Simulation summary

With r²SCAN, we obtain for an ordered alloy with P on 1 of 8 N sites in aluminium nitride (AlN) in P6$_3$mc (wurtzite, charge-neutral Al$_8$N$_7$P supercell, space group P3m1, (10$\bar{1}$0)[$\bar{1}$2$\bar{1}$0] shear, other stress components relaxed) a strain along the plane normal under 1.4% shear of 0.0 %, a strain along the plane normal under 3.5% shear of 0.1 %, a strain along the plane normal under 7% shear of 0.4 %, a strain along the plane normal under 10.5% shear of 0.9 %, a strain along the plane normal under 14% shear of 1.5 % and a strain along the plane normal under 17.5% shear of 2.2 %.

With r²SCAN, we obtain for an ordered alloy with Sn on 1 of 32 Si sites in elemental silicon (Si) in Fd$\bar{3}$m (neutral Si$_{31}$Sn supercell, space group I$\bar{4}$3m, (111)[11$\bar{2}$] shear, all other stress components relaxed) a strain along the plane normal under 21% shear of 0.1 %, a strain along the plane normal under 24.5% shear of -0.1 %, a strain along the plane normal under 28% shear of -0.3 %, a strain along the plane normal under 31.5% shear of -0.6 %, a strain along the plane normal under 35% shear of -1.0 % and a strain along the plane normal under 38.5% shear of -1.5 %.

Calculations on GaAs in F-43m (in shear on (110) along [1-10], other stresses relaxed) with r²SCAN yield a strain along the plane normal under 42% shear of -9.0 %, a strain along the plane normal under 45.5% shear of -10.5 %, a strain along the plane normal under 49% shear of -12.0 % and a strain along the plane normal under 52.5% shear of -13.9 %.

With r²SCAN, we obtain for titanium disilicide (TiSi$_2$) in Fddd (C54 structure, axes b < a < c, in biaxial tension in (001), equal strains in the plane, free along its normal) an ε$_⊥$ at biaxial strain ε$_∥$ = 12% of -3.1 %, an ε$_⊥$ at biaxial strain ε$_∥$ = 14% of -3.7 %, an ε$_⊥$ at biaxial strain ε$_∥$ = 16% of -4.2 %, an ε$_⊥$ at biaxial strain ε$_∥$ = 18% of -4.8 %, an ε$_⊥$ at biaxial strain ε$_∥$ = 20% of -5.5 % and an ε$_⊥$ at biaxial strain ε$_∥$ = 22% of -6.2 %.